Simulation summary

rhombohedral OZr3 (space group R-3c, no. 167), (10-10) surface plane, 8.1 Å thick film
functional: SevenNet-0 (machine-learned potential)
surface energy γ: 1.6 J/m²

W2B3 (space group Imm2), (100) surface, 6.1 Å film
functional: PET-OMAD-S (machine-learned potential)
surface energy γ: 3.5 J/m²

orthorhombic B2Ir2Tb (space group Fddd, no. 70), (010) surface plane, 9.2 Å thick film
functional: MACE-MPA-0 (machine-learned potential)
surface energy γ: 1.8 J/m²

orthorhombic As3Ga2In3Sb2 (space group Imm2, no. 44), (010) surface plane, 4.3 Å thick film
functional: r²SCAN
surface energy γ: 0.4 J/m²

monoclinic Al3Ga7 (space group C2/m, no. 12), (110) surface plane, 11.5 Å thick film
functional: HSE
remark: doubtful: it includes the strain energy of another functional's geometry
surface energy γ: 0.6 J/m²

rhombohedral C2NbTa (space group R3m, no. 160), (11-20) surface plane, 9.3 Å thick film
functional: PET-OMAD-S (machine-learned potential)
surface energy γ: 3.2 J/m²

monoclinic CoCu2 (space group P2/m, no. 10), (110) surface plane, 8.5 Å thick film
functional: MEAM (force field)
surface energy γ: 1.5 J/m²

tetragonal calcium tungsten oxide (space group I4_1/amd, no. 141), (100) surface plane, 7.4 Å thick film
functional: HISS
remark: doubtful: it includes the strain energy of another functional's geometry
surface energy γ: 0.4 J/m²

orthorhombic Hg4Se2Te3Zn (space group Imm2, no. 44), (100) surface plane, 4.4 Å thick film
functional: PBEsol+D3
remark: doubtful: it includes the strain energy of another functional's geometry
surface energy γ: 0.4 J/m²

monoclinic Ni3Sb2Sn2 (space group Cm, no. 8), (010) surface plane, 10.1 Å thick film
functional: r²SCAN
surface energy γ: 0.9 J/m²

NaSe (space group P63/mmc), (11-20) surface, 11.6 Å film
functional: PET-OMAD-S (machine-learned potential)
surface energy γ: 0.4 J/m²

tetragonal Hf2RuSi2 (space group P4/mbm, no. 127), (100) surface plane, 12.5 Å thick film
functional: r²SCAN
surface energy γ: 2.4 J/m²

orthorhombic rubidium permanganate (space group Pnma, no. 62), (001) surface plane, 3.8 Å thick film
functional: r²SCAN
surface energy γ: 0.1 J/m²

tetragonal S4TeZn5 (space group I-4, no. 82), (100) surface plane, 4.3 Å thick film
functional: r²SCAN
surface energy γ: 0.8 J/m²

cubic AcHO (space group F-43m, no. 216), (110) surface plane, 10.3 Å thick film
functional: TM
surface energy γ: 0.8 J/m²

monoclinic Ni2Si4Zr3 (space group C2/m, no. 12), (010) surface plane, 7.8 Å thick film
functional: DFT-LDA
remark: doubtful: it includes the strain energy of another functional's geometry
surface energy γ: 2.4 J/m²